{"compound": "W-Mo compound WMo", "space_group": "Fd-3m", "system": "(111)-oriented surface, 14.5 Å film", "method": "DFT (r2SCAN)", "surface formation energy [J/m^2]": 3.7}
{"compound": "zirconium aluminum carbide Zr5AlC2", "space_group": "P-6m2", "method": "DFT (r2SCAN)", "DOS near E_F (about ±0.4 eV) [states/eV per atom]": 0.494}
{"compound": "francium niobium bromide Fr2NbBr6", "space_group": "Fm-3m", "system": "(110)-oriented surface, 11.4 Å film", "method": "DFT (r2SCAN)", "workfunction [eV]": 4.3}
{"compound": "gold bismuth oxide AuBiO2", "system": "slab model of the (001) surface, about 12 Å thick (on the ordered crystal's own axes)", "method": "DFT (r2SCAN)", "E_vac − E_CBM [eV]": 3.2}
{"compound": "Ca-Pd-Ag compound Ca3Pd2Ag", "space_group": "P4/mmm", "system": "neutral vacancy on the Ag sublattice (VAg), 24-atom cell, from the pure elements", "method": "DFT-LDA", "remark": "doubtful: it includes the strain energy of another functional's geometry", "formation energy [eV]": 0.9}
{"compound": "In4PAs3", "space_group": "Pm", "system": "Se substituting for P, 1 in 4", "method": "DFT (r2SCAN)", "unit-cell parameter a [Å]": 6.993, "cell length b [Å]": 4.329, "cell parameter along the c axis [Å]": 7.487, "doped-site bond distance d_avg, averaged over the 4 nearest neighbours [Å]": 2.762, "per-atom volume change ΔV/V_0 [%]": 2.058}
{"compound": "ZrSn4S6Se4", "space_group": "P3m1", "system": "P substituting for S (site 4 of 6), 1 in 18", "method": "r2SCAN+D3(BJ)", "total spin moment per cell [μ_B]": 1, "maximum spin magnetic moment on a single atom [μ_B]": 0.456}
{"compound": "B20 NiSi", "system": "Cu-for-Ni substitution (CuNi), 1 in 16", "method": "DFT (r2SCAN)", "substitution energy [eV]": 1.6}
{"compound": "hafnium titanium nitride Hf5TiN5", "space_group": "C2/m", "system": "(100)-oriented surface, 4.7 Å film", "method": "DFT (r2SCAN)", "calculated energy gap [eV]": 0.0}
{"compound": "V-Mo compound V4Mo3", "space_group": "R-3m", "system": "neutral vacancy on the vanadium sublattice (v(V)) (site 1 of 2), 28-atom cell", "method": "DFT (r2SCAN)", "average outward relaxation of the first-neighbor shell around the defect [Å]": -0.017, "maximum displacement of a host atom from its unrelaxed position [Å]": 0.078}
{"compound": "As6 Ga4 In3 P1", "space_group": "R3m", "method": "hybrid DFT (HSE06)", "calculated largest eigenvalue gap in the neighborhood of the Fermi level [eV]": 0.614, "calculated highest occupied to lowest unoccupied eigenvalue gap [eV]": 0.614}
{"compound": "Ba-Sr-Ag compound BaSr2Ag6", "space_group": "P6/mmm", "system": "neutral vacancy on the Sr sublattice (VSr), 27-atom cell, from the pure elements", "method": "r2SCAN+D4", "remark": "doubtful: it includes the strain energy of another functional's geometry", "formation energy [eV]": 2.8}
{"compound": "H1 N1 Sr1", "space_group": "Cmcm", "system": "(001)-oriented surface, 8.1 Å film", "method": "mBEEF", "E_vac − E_CBM [eV]": 1.4}
{"compound": "Mg8Pd2Sn3", "space_group": "Cmmm", "method": "DFT (PBEsol)", "DOS near E_F (about ±0.4 eV) [states/eV per atom]": 0.326}
{"compound": "V-Mo-Pt compound V4MoPt5", "space_group": "P4/mmm", "method": "hybrid DFT (HSE06)", "DOS near E_F (about ±0.2 eV) [states/eV per atom]": 0.466}
{"compound": "zirconium molybdenum nitride Zr2MoN3", "space_group": "C2/m", "method": "DFT (PBEsol)", "K_0 [GPa]": 295}
{"compound": "Mo2 S3 Se5 V2", "space_group": "Pm", "system": "Nb-for-Mo substitution (Nb(Mo)) (next to 4 S and 2 Se), 1 in 4", "method": "r2SCAN+rVV10", "remark": "doubtful: the cells may be in different spin or electronic states, so their differences needn't come from the stated change", "DOS near E_F (about ±0.4 eV) [states/eV per atom]": 0.397, "total spin moment per cell [μ_B]": 3.958}
{"compound": "Ge2 La5 Te1", "space_group": "Fmmm", "system": "neutral vacancy on the Ge sublattice (VGe), 32-atom cell", "method": "hybrid DFT (HSE06)", "DOS near E_F (about ±0.4 eV) [states/eV per atom]": 0.931}
{"compound": "Mo-Ir compound MoIr3", "space_group": "P63/mmc", "system": "(10-10)-oriented surface, 14.2 Å film", "method": "PET-MAD-S 1.6 (machine-learned potential)", "surface formation energy [J/m^2]": 3.1}
{"compound": "magnesium cadmium oxide MgCd2O3", "space_group": "Cmc21", "method": "DFT (r2SCAN)", "atomic volume [Å^3/atom]": 15}
{"compound": "Nb1 Sb1 Si1", "space_group": "P4/nmm", "system": "(101)-oriented surface, 6.6 Å film", "method": "hybrid DFT (HSE06)", "workfunction [eV]": 4.8}
{"compound": "Br2 S2 Zr1", "space_group": "C2/m", "system": "freestanding sheet, 3 layers", "method": "r2SCAN+D3(BJ)", "IP [eV]": 6.4}
{"compound": "hafnium zirconium nitride Hf5Zr2N7", "space_group": "I4/mmm", "method": "MACE-MPA-0 (machine-learned potential)", "formation energy from the elements [eV/atom]": -1.8}
{"compound": "Al1 As1 In1 P1", "space_group": "Pmn21", "system": "(100)-oriented surface, 6.1 Å film", "method": "WC", "remark": "doubtful: it includes the strain energy of another functional's geometry", "surface formation energy [J/m^2]": 0.8}